Simulation summary

cubic MgLaCu2 [Fm-3m, No. 225] was studied in HISS, where its theoretical VBM–CBM gap equals 0.00 eV.
4H-Ge [P63/mmc] was studied in SCAN (remark: doubtful: the gap is so narrow that the bands may be crossed or inverted), where its theoretical VBM–CBM gap equals 0.06 eV.
tetragonal K2BaS2 [I4/mmm, No. 139] was studied in LDA+SOC, where its theoretical VBM–CBM gap equals 1.87 eV.
orthorhombic InCuHfSe3 [Cmcm, No. 63] was studied in HSE06 hybrid DFT, where its theoretical VBM–CBM gap equals 0.71 eV.
Within HSE12s+SOC, PdZn3N [Pm-3m] (on the lattice of PdCu3N) is found to have a theoretical VBM–CBM gap of 0.00 eV.
Within HSE06 hybrid DFT, SrCaCl4 [Cmmm] is found to have a theoretical VBM–CBM gap of 6.61 eV.
Within HSE06 hybrid DFT, monoclinic Sc2AlGaN4 [C2/m, No. 12] ((001) in-plane biaxial strain of +2.4%, no out-of-plane cell relaxation) is found to have a theoretical VBM–CBM gap of 2.35 eV.
Within SCAN0, monoclinic CdPb2HgS3Se [Pm, No. 6] is found to have a theoretical VBM–CBM gap of 2.73 eV.